Computed values

BeTe (F4̄3m, cubic), [110] tensile deformation with full transverse and shear relaxation / DFT-r2SCAN (remark: on a k-mesh that may miss the band edges) / theoretical E_gap (tensile strain = 0%): 2.38 eV / theoretical E_gap (tensile strain = 1%): 2.31 eV / theoretical E_gap (tensile strain = 2.5%): 2.20 eV / theoretical E_gap (tensile strain = 5%): 1.99 eV / theoretical E_gap (tensile strain = 7.5%): 1.79 eV / theoretical E_gap (tensile strain = 10%): 1.61 eV
H-covered AlN(0001), reaction N2H4(g) + H* → N2H3* + H2(g) (exchange with a surface group; the molecule's H atom bonds to the surface group's H atom, and the rest of the molecule stays on the surface) at a surface Al atom, H on three top atoms in four, 1.00 nm² cell / r2SCAN+rVV10 (remark: its k-points omit Γ, so the gap may be too wide; other bonds change too) / highest occupied level of the slab relative to the vacuum level after the reaction and removal of any gaseous product: -6.98 eV / lowest unoccupied eigenvalue of the final-state slab (E_vac = 0, any gas-phase product removed): -2.73 eV
a single Bi adatom on Pd(111) / DFT-PBEsol / d(ad–Pd), shortest, most stable site: 2.60 angstrom / adsorption height at the most stable site, measured from the clean surface's topmost atom: 2.02 angstrom / Bader charge at the lowest-energy site: 0.62 e / absolute Hirshfeld spin moment of the adatom at its most stable site: 0.00 Bohr magnetons / hcp-hollow energy minus fcc-hollow energy: -0.021 eV
hydroxylated bixbyite Y2O3(111), with 3.1 bridging OH per nm², etch step *Y + *OH + HF(g) + H2O(g) → *Y-F + H2O(g) + H2O(g) (HF turning OH into H2O, with H2O as the proton's relay), 1.94 nm² cell / RPBE//r2SCAN+rVV10 (remark: not checked against measurements; a lower path may exist) / E_a from the adsorbed state: 0.58 eV / energy of the transition state relative to the isolated reactants: -0.22 eV / activation energy of the reverse reaction, measured from the adsorbed products: 1.40 eV
gas-phase oxidative addition Ru(acac)2(CO) + N2H4 → Ru(acac)2(NH2)2(CO), acac: acetylacetonate / transition-state theory with Eckart tunneling on ωB97M-V//ωB97X-D3(BJ) (remark: this method missed its lab check on rates; spin-contaminated; may be far slower at low pressure; the pair may be trapped as a complex) / log₁₀ reaction probability per collision (100 °C, high-pressure limit): -22.6 / log₁₀ reaction probability per collision (200 °C, high-pressure limit): -18.9 / log₁₀ reaction probability per collision (300 °C, high-pressure limit): -16.5 / log₁₀ reaction probability per collision (400 °C, high-pressure limit): -14.7
reduced-density amorphous InGaZnO₄ (ρ = 5.53 g cm⁻³), Ga atom (bonded to 4 O; to 5 O without the defect; 2.42 Å from the defect) at an O vacancy (charge 0; the missing O was bonded to 2 In and 2 Ga; nearest metals Ga at 1.8 Å, In at 1.9 Å, Ga at 2.4 Å, In at 2.6 Å and Ga at 3.4 Å) / LAK on r2SCAN geometries (remark: such values missed their lab check; a learned potential made the glass) / ⁷¹Ga NMR quadrupolar coupling parameter C_Q: -20.4 MHz
a-InZnO (In:Zn = 2:1), O atom (bonded to 1 In and 3 Zn; 3.06 Å from the defect) at an O vacancy holding one H (charge +1; as H on metal; the missing O was bonded to 1 In and 2 Zn; nearest metals Zn at 1.9 Å, In at 1.9 Å, Zn at 2.4 Å, In at 3.4 Å and In at 3.5 Å) / DFT-r2SCAN (remark: not checked against measurements; a learned potential made the glass; without the cell's charged background, about 0.2 eV higher per unit of positive charge; with the core hole its sign may differ) / initial-state O 1s binding energy relative to the average for oxygen in the defect-free film: -0.28 eV / O 1s binding energy shift in the initial-state approximation, relative to the same atom without the defect: 0.06 eV
glassy AlF₃, ligand transfer F* + Sn(acac)2 → acac* + SnF(acac), which hands acac to a top Al atom (originally bonded to 5 F), cell area 1.39 nm² / HSE06-D3(BJ)//r2SCAN+rVV10 (remark: not checked against measurements; one site of one small amorphous model) / E_ads before reaction (negative = bound): -2.33 eV / net reaction energy including product desorption, relative to the separated reactants: -0.71 eV / reaction energy before product desorption, relative to the separated reactants: -1.44 eV / reaction energy of the product desorption step: 0.73 eV